When Ge-doped antipolar orthorhombic Pbca ZrO<sub>2</sub> with 6.25% of the cation sites occupied by Ge (0 GPa, Zr<sub>30</sub>Ge<sub>2</sub>O<sub>64</sub> quasirandom supercell, single configuration) is calculated with LDA (remark: not checked against measurements), the energy relative to the polar Pca21 phase is 6.5 meV per formula unit.

When lanthanum-doped Hf<sub>0.5</sub>Zr<sub>0.5</sub>O<sub>2</sub>, antipolar orthorhombic phase (Pbca), 12.5% of cation sites doped, 3.12% of oxygen sites vacant as compensation (0 GPa, Hf<sub>14</sub>Zr<sub>14</sub>La<sub>4</sub>O<sub>62</sub> quasirandom supercell, single configuration) is calculated with r²SCAN (remark: not checked against measurements), the energy relative to the polar Pca21 phase is 1.1 meV per formula unit.

When antipolar orthorhombic (Pbca) ZrO2 with Sc on 12.5% of the cation sites and Nb on 12.5% of the cation sites (stress-free, one quasi-random Zr24Sc4Nb4O64 cell) is calculated with HSE06 on r²SCAN+rVV10 geometries (remark: not checked against measurements), the energy relative to the polar Pca21 phase is -5.0 meV per formula unit.

We ran r²SCAN on P42/nmc tetragonal ZrO<sub>2</sub> containing 6.25% aluminum and 6.25% tantalum on the metal sites (0 GPa, Zr<sub>28</sub>Al<sub>2</sub>Ta<sub>2</sub>O<sub>64</sub> quasirandom supercell, single configuration) (remark: the same calculation in r2SCAN+rVV10 missed its lab check) and found that its energy relative to the polar Pca21 phase is -2.2 meV per formula unit.

When 3.12 cat.% Y + 3.12 cat.% Sc co-doped tetragonal HfO<sub>2</sub> (P42/nmc) with compensating O vacancies on 1.56% of O sites (0 GPa, Hf<sub>30</sub>YScO<sub>63</sub> quasirandom supercell, single configuration) is calculated with PBEsol (remark: the same calculation in r2SCAN+rVV10 missed its lab check; the tetragonal cell is distorted, and is tetragonal only on average), the energy relative to the polar Pca21 phase is 36.2 meV per formula unit.

When Hf<sub>0.5</sub>Zr<sub>0.5</sub>O<sub>2</sub> in the centrosymmetric orthorhombic Pbcn structure with gadolinium substituting for 6.25% of the cations and fluorine for 3.12% of the anions (0 GPa, Hf<sub>15</sub>Zr<sub>15</sub>Gd<sub>2</sub>O<sub>62</sub>F<sub>2</sub> quasirandom supercell, single configuration) is calculated with r²SCAN (remark: not checked against measurements), the energy relative to the polar Pca21 phase is 54.8 meV per formula unit.

We ran r²SCAN+rVV10 on monoclinic HfO<sub>2</sub> (space group P21/c) with 25% Zr on the cation sublattice, the dopants stacked plane by plane in adjacent cation planes perpendicular to the c axis of the polar phase (no applied stress or strain, modeled with a Hf<sub>24</sub>Zr<sub>8</sub>O<sub>64</sub> cell) (remark: not checked against measurements) and found that its energy relative to the polar Pca21 phase is -41.4 meV per formula unit.

When HfO<sub>2</sub> in the orthorhombic Pbcn structure with 25% Zr substitution on the cation sublattice (0 GPa, Hf<sub>24</sub>Zr<sub>8</sub>O<sub>64</sub> quasirandom supercell, single configuration) is calculated with r²SCAN+rVV10 (remark: not checked against measurements), the energy relative to the polar Pca21 phase is 77.5 meV per formula unit.

We ran HSE06 on r²SCAN+rVV10 geometries on monoclinic ZrO<sub>2</sub> (P21/c) alloyed with Ga and Nb at 3.12% and 3.12% of the metal sites, respectively (0 GPa, Zr<sub>30</sub>GaNbO<sub>64</sub> quasirandom supercell, single configuration) (remark: not checked against measurements) and found that its energy relative to the polar Pca21 phase is -61.1 meV per formula unit.

When charge-compensated Mn-doped tetragonal ZrO<sub>2</sub> (P42/nmc) with Mn on 9.38% of cation sites and vacancies on 4.69% of O sites (0 GPa, Zr<sub>29</sub>Mn<sub>3</sub>O<sub>61</sub> quasirandom supercell, single configuration) is calculated with LDA (remark: the same calculation in r2SCAN+rVV10 missed its lab check; a more distorted form of the stress-free polar phase is lower; an electronic state is unsure), the energy relative to the polar Pca21 phase is -48.0 meV per formula unit.

We ran LDA on monoclinic ZrO<sub>2</sub> (P21/c) alloyed with Gd and Nb at 3.12% and 3.12% of the metal sites, respectively (0 GPa, Zr<sub>30</sub>GdNbO<sub>64</sub> quasirandom supercell, single configuration) (remark: not checked against measurements) and found that its energy relative to the polar Pca21 phase is -35.7 meV per formula unit.

We ran PBEsol on monoclinic (P21/c) HfO2 with Al on 12.5% of the cation sites, Ti on 6.25% of the cation sites and compensating vacancies on 3.12% of the O sites (stress-free, one quasi-random Hf26Al4Ti2O62 cell) (remark: not checked against measurements; the polar phase is strongly distorted) and found that its energy relative to the polar Pca21 phase is -72.6 meV per formula unit.